Task: estimate the DFT (r2SCAN) result for Ba2Mo2O4(OH)F7 (space group P-1).
Answer: shear modulus 23 GPa and Young's modulus (Y) 58 GPa

Q: What does DFT (r2SCAN) give for Ti4N3 (space group Cmmm)?
A: The shear modulus is 127 GPa and the Young's modulus (Y) is 324 GPa.

Task: estimate the DFT (r2SCAN) result for Ti5Pt2B8 (space group Immm).
Answer: shear modulus 182 GPa and Young's modulus (Y) 438 GPa

Task: estimate the DFT (r2SCAN) result for Se8S (space group P3121).
Answer: shear modulus 7 GPa and Young's modulus (Y) 17 GPa

Q: What does DFT (r2SCAN) give for LaCo2 (space group P6/mmm)?
A: The shear modulus is 37 GPa and the Young's modulus (Y) is 97 GPa.

Q: What does r2SCAN+rVV10 give for NaIn3Se3 (space group Pnnm)?
A: The shear modulus is 15 GPa and the Young's modulus (Y) is 40 GPa.

Q: What does DFT (r2SCAN) give for Lu4Ge3 (space group I-43d)?
A: The shear modulus is 52 GPa and the Young's modulus (Y) is 129 GPa.

Task: estimate the r2SCAN+rVV10 result for Na5In2Ga3O10 (space group C2/m).
Answer: shear modulus 76 GPa and Young's modulus (Y) 190 GPa

Task: estimate the DFT (r2SCAN) result for Ni3Ga3Al (space group R3m).
Answer: shear modulus 52 GPa and Young's modulus (Y) 141 GPa

Q: What does r2SCAN+U+rVV10 give for NiVTcO7 (space group R-3)?
A: The shear modulus is 40 GPa and the Young's modulus (Y) is 96 GPa.

Q: What does DFT (r2SCAN) give for Ti2VMo3Os (space group Pnma)?
A: The shear modulus is 82 GPa and the Young's modulus (Y) is 221 GPa.

Q: What does DFT (r2SCAN) give for TiNi2Hg (space group Pmma)?
A: The shear modulus is 44 GPa and the Young's modulus (Y) is 122 GPa.